Formula & Space group & Case & Functional & Remark & Surface energy [J/m2] \\
\hline
NiTaB$_{2}$ & I4$_{1}$/amd & (118) face & DFT-r2SCAN & - & 2.80 \\
Al$_{4}$RhSr & Cmcm & (021) face & DFT-r2SCAN & - & 1.07 \\
NaSn$_{6}$Ge$_{24}$MoTe$_{32}$ & Cm & (201) face & r2SCAN+rVV10 & - & 0.38 \\
cubic pyrochlore Y$_{2}$Ge$_{2}$O$_{7}$ & - & (331) face & DFT-PBEsol & may be polar & 1.49 \\
NbTaC & P3m1 & (01-13) face & DFT-r2SCAN & - & 3.04 \\
TaNTe & P4/nmm & (001) face & DFT-r2SCAN & - & 0.05 \\
Os$_{2}$W$_{12}$Nb$_{2}$Ta$_{2}$Hf & R-3m & (11-20) face & DFT-r2SCAN & - & 3.26 \\
AuPtMn & Imm2 & (110) face & DFT-r2SCAN & - & 1.33 \\
ZrHf$_{3}$O & Cm & (001) face & DFT-r2SCAN & - & 1.83 \\
Nb$_{9}$B$_{2}$N$_{8}$ & P-6m2 & (10-10) face & DFT-r2SCAN & - & 2.77 \\
Cd23PtSe24 & Cm & (20-1) surface & DFT-r2SCAN & perhaps lowered by a distortion & 0.40 \\
LuLaSe$_{3}$ & Pnma & (211) face & r2SCAN+rVV10 & - & 0.85 \\
Nb$_{2}$Hf$_{4}$KN$_{9}$ & C2 & (001) face & DFT-r2SCAN & may be polar & 0.71 \\
Zr$_{4}$Sc$_{3}$N$_{8}$ & C2/m & (20-1) face & DFT-r2SCAN & - & 1.32 \\
Hf$_{11}$AuZn$_{12}$O$_{36}$ & P1 & (1-21) face & DFT-r2SCAN & - & 1.31 \\
CrB-type HfAl & Cmcm & (041) surface & DFT-r2SCAN & - & 1.99 \\
Zr$_{2}$HfO$_{6}$ & Pca2$_{1}$ & (131) face & DFT-r2SCAN & may be polar & 1.56 \\
AgCu2O4 & P21 & (10-1) surface & DFT-r2SCAN & - & 0.98 \\
Si$_{3}$O$_{6}$S & P2$_{1}$ & (001) face & DFT-r2SCAN & may be polar & 1.58 \\
Mn$_{8}$BeCa$_{7}$Te$_{8}$O$_{48}$ & P3 & (10-10) face & r2SCAN+U & may be polar & 1.33 \\
α-V$_{2}$CuO$_{6}$ & P-1 & (011) face & r2SCAN+U+rVV10 & - & 1.14 \\
CuIrNi$_{6}$ & Fm-3m & (100) face & DFT-r2SCAN & - & 2.47 \\
MgNi4Th6N11 & Immm & (114) surface & r2SCAN+rVV10 & - & 1.70 \\
TaZr$_{4}$Hf$_{3}$C$_{4}$N$_{4}$ & I4/mmm & (001) face & DFT-r2SCAN & - & 1.62 \\
MgCd4O5 & C2/m & (101) surface & DFT-r2SCAN & - & 0.78 \\
Nb$_{2}$TeBr$_{3}$ & P-1 & (010) face & r2SCAN+D4 & - & 0.28 \\
Al$_{2}$Cu$_{2}$Fe & I4/mmm & (110) face & DFT-r2SCAN & - & 1.66 \\
TiScO$_{3}$ & Pnma & (120) face & DFT-r2SCAN & - & 1.45 \\
Cu$_{2}$BiBS$_{4}$ & I-4 & (110) face & DFT-r2SCAN & perhaps lowered by a distortion & 0.22 \\
YRh3 & R-3m & (01-15) surface & DFT-r2SCAN & - & 1.99 \\
Ge$_{7}$Si$_{9}$ & P1 & (-111) face & DFT-r2SCAN & - & 1.36 \\
Sr3BeO4 & R-3c & (11-20) surface & DFT-r2SCAN & - & 1.00 \\